{"compound": "AlN", "system": "Mg–Zr complex (Mg_Al–Zr_Al), charge +1, spin 1/2, about Cs symmetry, nucleus: Al with 4 N at 1.87 to 1.91 Å, 1.91 Å from the atom with the most spin", "method": "HSE06", "quadrupole coupling eQVzz/h of ²⁷Al [MHz]": 5.54, "field-gradient asymmetry η": 0.43, "net spin on the atom (in its Voronoi cell) [electrons]": -0.004, "net s spin on the atom (in its PAW sphere) [electrons]": -0.003, "net p spin on the atom (in its PAW sphere) [electrons]": -0.005, "net d spin on the atom (in its PAW sphere) [electrons]": 0.004}
{"compound": "α-Al2O3", "system": "La–Y complex (La_Al–Y_Al), charge +1, spin 1/2, about C1 symmetry, nucleus: Al with 6 O at 1.84 to 1.97 Å, 1.87 Å from the atom with the most spin", "method": "DD-PBE0 on HSE06 geometries", "quadrupole coupling eQVzz/h of ²⁷Al [MHz]": 2.20, "net spin on the atom (in its Voronoi cell) [electrons]": -0.005}